Calculated properties

DFT-PBEsol predicts that the (11-20) face of delafossite CuYO2 (space group R-3m) (7.0 Å thin film) has an electron affinity of 1.9 eV.

DFT-PBEsol gives the (001) face of calcium vanadium nitride (Ca2VN3) (space group C2/c) (11.5 Å thin film) an electron affinity of 2.9 eV.

DFT-PBEsol predicts that a two-dimensional crystal of Pt4Te3SSe4 (remark: doubtful) has an electron affinity of 4.0 eV.

DFT-PBE predicts that the (11-20) face of CdZnNF (space group P3m1) (5.1 Å thin film) has an electron affinity of 4.7 eV.